Simulation summary

formula & space group & case & functional & result & observed \\
\hline
La4GeBr5 & C2/m & wavelength: 633, thickness: 10 & r²SCAN+rVV10 & CIELAB chroma C*_ab 3; solar absorptance of a flat surface 70 %; daylight transmittance at a film thickness of 10 nm 69 %; energy width of the hyperbolic regime 0.58 eV; absolute reflectance anisotropy between polarizations at 633 nm 4 points & - \\
BaIrSn3 & I4mm & - & DFT-r2SCAN & solar absorptance of a flat surface 43 %; LSPR quality factor −ε′/ε″ (λ = 800 nm) 0.41; reflectivity R(λ = 800 nm) 62 %; daylight transmittance at a film thickness of 10 nm 29 %; absolute reflectance anisotropy between polarizations at 800 nm 21 points & - \\
Sc2PtAg & Fm-3m & - & DFT-PBEsol & net magnetization 0.00 μB/atom & - \\
Zr3CN2 & P-3m1 & - & DFT-r2SCAN & formation energy per atom -1.66 eV atom⁻¹ & - \\
cubic perovskite AgMgF3 & Pm-3m & - & DFT-r2SCAN & cell volume per atom 12.0 Å³ per atom & - \\
PbBr2Cl2 & C2/m & - & DFT-r2SCAN & ε_inf 4.54 & - \\
B2O3 & C2 & - & r²SCAN+rVV10 & static k value 2.9 & B2O3 (amorphous): static permittivity 3.2 (trace sodium oxide impurity) \\
La3RuIr2Sn3 & P-62m & - & DFT-r2SCAN & formation energy per atom -0.78 eV atom⁻¹ & - \\
Cs2LiPO4 & Cmc21 & - & r²SCAN+rVV10 & net magnetization 0.00 μB/atom & - \\
zeta′-Au5Sn & - & - & DFT-r2SCAN & calculated density 16.58 g/cm³; energy above the convex hull of competing phases 35 meV atom⁻¹; N(E_F) 0.28 per eV per atom & density 17.08 g/cm³ (ζ', hcp) \\
Th(CN2)2 & I4/mcm & - & r²SCAN+rVV10 & calculated density 5.75 g/cm³; crystal binding energy relative to isolated atoms 6.64 eV atom⁻¹ & - \\
SrCu & P63/mmc & - & vdW-DF-cx & net magnetization 0.00 μB/atom & - \\